DFT results

We ran PBEsol on the (11-20) surface of SrNiCuSi in R3m (8.1 Å film) and found that its work function φ is 3.51 eV.
We ran PBEsol on the (11-20) surface of rhombohedral Ni2PdPt in R-3m (6.6 Å film) and found that its work function φ is 4.88 eV.
When the (100) surface of tetragonal GaPd2MgSr in I-4m2 (6.3 Å film) is calculated with r2SCAN+SOC, the work function φ is 3.59 eV.
When the (100) surface of orthorhombic InBaP in Pnma (15.2 Å film) is calculated with r²SCAN, the work function φ is 3.52 eV.
We ran HISS on the (110) surface of Ca2Mg3Y in P4/mmm (8.1 Å film) and found that its work function φ is 3.31 eV.
When the (010) surface of monoclinic RbFrO4 in C2/m (6.4 Å film) is calculated with r2SCAN+D3(BJ)-ATM, the work function φ is 3.88 eV.
When the (100) surface of CaPtZnAl2 in I4mm (10.3 Å film) is calculated with LDA, the work function φ is 3.77 eV.
When the (110) surface of orthorhombic NiCoGeSi in Pmm2 (6.7 Å film) is calculated with PBEsol, the work function φ is 4.80 eV.
We ran r²SCAN on a (010)-oriented film of Pt2MoSi2Ge (about 9 Å thick (on the ordered crystal's own axes), with Sn for the outermost Si) and found that its work function φ is 4.56 eV.
We ran optPBE-vdW on the (11-20) surface of rhombohedral Sn2Pd3Mg2 in R3m (4.5 Å film) and found that its work function φ is 4.21 eV.
We ran v2-sregTM on the (110) surface of monoclinic Y6Mg2C in C2/m (11.4 Å film) and found that its work function φ is 3.84 eV.
We ran PBEsol on the (11-20) surface of hexagonal AuTi4C2As in P-6m2 (7.7 Å film) and found that its work function φ is 3.88 eV.
We ran BEEF-vdW on the (010) surface of orthorhombic Pd2P in Cmc21 (8.3 Å film) and found that its work function φ is 5.29 eV.
When the (010) surface of Au3InAl in P21/m (8.5 Å film) is calculated with HSE06, the work function φ is 4.44 eV.
When the (100) surface of orthorhombic AuScY2 in Imm2 (10.7 Å film) is calculated with r²SCAN, the work function φ is 3.19 eV.
We ran LDA on a (010)-oriented film of Cu5Pd6Ta (about 12 Å thick ({110} on the underlying tetragonal axes), with Au for the outermost Cu) and found that its work function φ is 5.28 eV.
We ran BEEF-vdW on a two-dimensional structure of rhombohedral VZr2Se6 in R-3 (1 layer) and found that its work function φ is 5.85 eV.
We ran HISS on the (101) surface of tetragonal Zn4AgSr5 in P4/mmm (11.2 Å film) and found that its work function φ is 2.98 eV.
We ran r²SCAN on the (110) surface of cubic SnPdScLi in F-43m (6.8 Å film) and found that its work function φ is 2.88 eV.
We ran HSE06 on the (10-10) surface of hexagonal In3Rh2La3 in P-62m (19.8 Å film) and found that its work function φ is 2.54 eV.
When the (100) surface of BaMgAu in P4/nmm (13.4 Å film) is calculated with HSE06, the work function φ is 2.82 eV.
We ran r²SCAN on a (10-10) film of NiGe (about 10 Å thick, with Ru for the outermost Ni) and found that its work function φ is 4.40 eV.
We ran PBEsol on the (100) surface of tetragonal CuMgCa in P4/nmm (8.5 Å film) and found that its work function φ is 3.28 eV.
We ran PBEsol on a (010) film of Ag5Cu (about 8 Å thick ({11-20} on the underlying hexagonal axes), with Zn for the outermost Ag) and found that its work function φ is 4.25 eV.
When the (001) surface of monoclinic Cu2PdPt8 in C2/m (11.8 Å film) is calculated with HISS, the work function φ is 5.28 eV.
We ran r²SCAN on a (100)-oriented film of Zr2Ge (about 10 Å thick, with Hf for the outermost Zr) and found that its work function φ is 3.84 eV.
We ran r²SCAN on the (001) surface of tetragonal AlZr4 in I4/m (8.5 Å film) and found that its work function φ is 3.69 eV.
We ran HSE06 on the (110) surface of tetragonal CuPd2V in P4/mmm (5.8 Å film) and found that its work function φ is 4.55 eV.
We ran r2SCAN+D4 on neutral antisite Si on the Bi sublattice (Si_Bi) in a sheet of SiBiTe3 (30-atom cell) and found that its work function φ is 4.95 eV.
When the (100) surface of stannite HgCu2GeS4 in I-42m (13.6 Å film) is calculated with r²SCAN, the work function φ is 6.13 eV.
When the (001) surface of cubic PtCaSi in P213 (9.5 Å film) is calculated with HSEsol, the work function φ is 3.84 eV.
When the (010) surface of Ba2RuO2Se2 in C2/m (6.0 Å film) is calculated with HSE06 (remark: doubtful), the work function φ is 3.07 eV.